DFT results

Q: What does PBEsol on HSE06 geometries give for substitutional gallium on the aluminum site complexed with substitutional zirconium on the aluminum site in α-Al2O3 (charge 0, spin 1/2, about C1 symmetry, nucleus: Zr with 6 O at 2.00 to 2.19 Å, part of the defect and with the most spin) (remark: hardly checked against measurements for such a metal; this charge is never the stable one; the orbital term is left out, and may be large; the isotropic part lacks core polarization)?
A: The ⁹¹Zr dipolar hyperfine term T (A∥ = a_iso + 2T) is 27.7 MHz.

Q: What does PBEsol on r2SCAN geometries give for vacancy-mediated migration of cadmium in NbN (space group P-6m2) (on Nb's site, paired with a vacancy of Nb, rich limits set by the pure elements or spontaneous vacancies, ignoring other compounds) (remark: the same calculation in r2SCAN missed its lab check; diffusion in real samples may be far faster)?
A: The Ea for diffusion, equilibrium cv, Nb-rich is 6.19 eV and the Ea for diffusion, equilibrium cv, N-rich is 3.53 eV.

Task: estimate the LAK on r2SCAN geometries result for an In atom (neighbours O at 2.08, 2.14, 2.16, 2.21, 2.41 and 2.43 Å; nearest metal Ga at 3.08 Å; 5.07 Å from the defect) at an O vacancy with one H 3.4 Å away (charge 0; as H on metal; the missing O was bonded to 2 In and 2 Ga; the metals nearest to the vacant site are In at 2.2 Å, In at 2.3 Å, Zn at 2.4 Å, In at 2.7 Å and Ga at 3.2 Å) in amorphous InGaZnO_x (In/Ga/Zn molar ratio 2/3/1) (remark: not checked against measurements; a learned potential made the glass; the isotropic part lacks core polarization; this form is never the stable one in HSE06).
Answer: a_iso(¹¹⁵In) 83.0 MHz, ¹¹⁵In hyperfine interaction along the principal axis of weakest coupling 82.0 MHz, principal ¹¹⁵In hyperfine coupling constant of intermediate magnitude 82.0 MHz and principal value of A(¹¹⁵In) with the largest magnitude 84.0 MHz

Q: What does transition-state theory on RPBE//r2SCAN+rVV10 give for the reaction TiCl2* → TiCl* + Cl* (further dissociation; following TiCl4 → TiCl3* + Cl* and then TiCl3* → TiCl2* + Cl*; the grafted Ti is bonded to four W of the surface) on bare W(110) (1.13 nm² cell) (remark: not checked against measurements)?
A: The log10[k(100 °C)/s⁻¹] is 2.3, the log10[k(200 °C)/s⁻¹] is 4.5, the log10[k(300 °C)/s⁻¹] is 5.9 and the log10[k(400 °C)/s⁻¹] is 6.9.

Q: What does hybrid DFT (HSE06) give for Co on Ge's site in diamond-cubic Ge (space group Fd-3m) (at the measured lattice, charge 0, spin 1/2, about C3v symmetry, nucleus: Ge with 4 Ge at 2.44 to 2.45 Å, 4.01 Å from the atom with the most spin, mean of 3 alike) (remark: may be spin-contaminated; the isotropic part lacks core polarization)?
A: The a_iso(⁷³Ge) is -14.6 MHz and the uniaxial part (A∥ − A_iso)/2 of the Ge-73 hyperfine tensor is -0.96 MHz.

Q: What does DFT (r2SCAN) give for a free-standing 1.28 nm thick (100) film of NiSi (space group Pnma) (20 atomic layers, both faces Si-terminated and cut 0.87 Å above the next Ni layer, with 5.4 F atoms/nm² adsorbed in an ordered layer on the top face, 300 K, current along [010], by projection on atomic spheres)?
A: The proportion of the total ballistic conductance G_bal in atomic plane 12 from the top (a plane of silicon) is 1.5 %, the proportion of the total ballistic conductance G_bal in atomic plane 13 from the top (a plane of silicon) is 1.3 %, the proportion of the total ballistic conductance G_bal in atomic plane 14 from the top (a plane of nickel) is 7.0 %, the proportion of the total ballistic conductance G_bal in atomic plane 15 from the top (a plane of nickel) is 6.6 %, the proportion of the total ballistic conductance G_bal in atomic plane 16 from the top (a plane of silicon) is 2.1 % and the proportion of the total ballistic conductance G_bal in atomic plane 17 from the top (a plane of silicon) is 1.7 %.

Q: What does harmonic transition-state theory on RPBE//rev-vdW-DF2 give for the bond scission CH3CH(CH3)OH(a) → CH3CH(CH2)OH(a) + H(a) on Mo(110) with an ethylbenzene adlayer of 1.7 molecules/nm² (1.75 nm² cell, PhEt: ethylbenzene) (remark: the search may have missed a lower arrangement of the layer; any barrier to entering the layer is left out; may be too fast, as any rise to the separated fragments isn't counted)?
A: The log10 of the reactive sticking probability at 300 °C, assuming no blocking by the layer is -13.5.

Task: estimate the DFT (PBEsol) result for the band of the Si-O stretch of O bonded to Hf and Si (mixed with the Hf-O stretch of O bonded to Hf and Si; one mode per cell) at the reacting site before the step O-HfCl3* + iPrOH → O-HfCl2(OiPr)* + HCl (earlier: HfCl4 binds at O-H and loses Cl as HCl) on α-cristobalite SiO2(101) surface with 4.9 single silanol groups per nm² (1.6 nm² cell).
Answer: average length of the stretching bonds 1.629 angstrom

Task: estimate the DFT (r2SCAN) result for H interstitial near the interface of SiO2 on both c-plane faces of 4H-SiC (model no. 3) (4.7 Å into the 4H-SiC from interface 2, the C face, (000-1), of 4H-SiC against SiO2, bonded to 1 C at charge +1, bonded to 3 Si at charge -1) (remark: one site in one model; the same calculation in HSE06 missed its lab check).
Answer: thermodynamic transition level ε(+1/-1) relative to the 4H-SiC valence band maximum 1.43 eV

Q: What does harmonic transition-state theory on r2SCAN+rVV10//rev-vdW-DF2 give for the surface dissociation step Hf(NH2)I4* + * → Hf(NH2)I3* + I* on Hf/N-terminated HfN(100) (remark: the same calculation in rev-vdW-DF2 missed its lab check on barriers)?
A: The base-10 logarithm of the forward reaction rate constant in s⁻¹ at 200 °C is 9.8, the base-10 logarithm of the forward reaction rate constant in s⁻¹ at 300 °C is 10.3, the base-10 logarithm of the forward reaction rate constant in s⁻¹ at 400 °C is 10.6 and the log10 of the reverse rate coefficient in s⁻¹ per surface site at 300 °C, for unit coverages of the reacting species is 1.2.

Task: estimate the DFT (r2SCAN) result for an In atom (bonded to 6 O; 3.76 Å from the defect) at an O vacancy holding one H (charge -1; as H on metal; the missing O was bonded to 2 In and 1 Ga; nearest metals In at 1.8 Å, In at 1.8 Å, Ga at 2.1 Å, In at 3.1 Å and Ga at 3.2 Å) in amorphous InGaZnO_x (In/Ga/Zn molar ratio 4/2/3) (remark: such values missed their lab check, which had only other elements; a learned potential made the glass; it may ionize in a larger cell; metals trap two of the electrons, and in HSE06 such forms are almost never as stable as charge +1).
Answer: ¹¹⁵In NQCC (C_Q) -123 MHz and ηQ 0.51

Task: estimate the DFT (PBEsol) result for the coherent Ir(111)/Ru(0001) interface doped with W (one solute atom per 0.77 nm², matched at 1:1 surface cells, rotated by 0°, Ru strained by 0.5% and 0.5%) (remark: the same calculation in r2SCAN missed its lab check; an idealized interface, with no sites tried inside the Ru; the conductor would break within itself first).
Answer: ΔW_sep per solute atom (Rice-Wang), solute on the Ru fracture surface, negative for embrittlement 2.73 eV

Task: estimate the HSE06 on r2SCAN geometries result for nitrogen on the silicon sublattice at a threading edge dislocation with b = 1/3⟨11-20⟩ in SiC (space group P6_3mc) (4H polytype, Burgers vector 1/3⟨11-20⟩, line along [0001], glide plane (1-100), lowest core structure found, one defect per 10.1 Å of line) (remark: the same calculation in r2SCAN missed its lab check in Si; may not be converged with the cell's size; a better reconstructed core would probably bind less).
Answer: binding energy to the dislocation in charge state +1 (positive = attractive) 5.71 eV

Q: What does r2SCAN+rVV10 give for a gain peak (mostly the umbrella of CH3 bonded to N) in the infrared difference spectrum (after less before, reacting groups only, field normal to the surface, 20 cm-1 line width) of the step HfCp(NMe2)3 → Hf(C5H5)(NMe2)2* + NMe2* on bare p(2x2) Si(100) slab with buckled Si–Si dimers (1.2 nm² cell) (remark: not checked against measurements; the product may have lower forms)?
A: The gain in integrated IR intensity per cell, taken as that of one line of matching height is 3.6 km/mol.

Task: estimate the r2SCAN-D4//ωB97X-D3(BJ) result for the gas-phase protolysis Pt(acac)2 + HN(CH3)2 → Pt(N(CH3)2)(acac) + Hacac (Hacac: acetylacetone (enol), acac: acetylacetonate) (remark: the same calculation in ωB97M-V missed its lab check on activation energies; the saddle lies below the separated products).
Answer: ΔH‡(298 K) relative to separated reactants on the singlet surface 91.4 kJ/mol

Q: What does DFT (r2SCAN) give for a free-standing (010) nanofilm (thickness 3.16 nm) of HfSi2 (space group Cmcm) (21 atomic layers, both faces Si-terminated and cut 2.10 Å above the next Hf layer, 300 K, current along [001], by projection on atomic spheres)?
A: The proportion of the total ballistic conductance G_bal in atomic plane 7 from the top (a plane of hafnium) is 6.1 %, the proportion of the total ballistic conductance G_bal in atomic plane 8 from the top (a plane of silicon) is 1.3 %, the proportion of the total ballistic conductance G_bal in atomic plane 9 from the top (a plane of silicon) is 1.3 %, the proportion of the total ballistic conductance G_bal in atomic plane 10 from the top (a plane of hafnium) is 6.3 % and the proportion of the total ballistic conductance G_bal in atomic plane 11 from the top (a plane of silicon) is 3.1 %.